Calculated properties

AlCl3 adsorbed on Al-terminated Al3Ta(110) precovered with 7.2 Br per nm², 1.4 nm² cell | rev-vdW-DF2 (remark: the surface itself rearranges; the layer has a lower arrangement that the search missed; may include a further rebuilding of the surface) | shortest Cl-Al distance (adsorbate Cl, surface Al) 2.51 angstrom | largest Al-Cl bond length inside the adsorbate 2.23 angstrom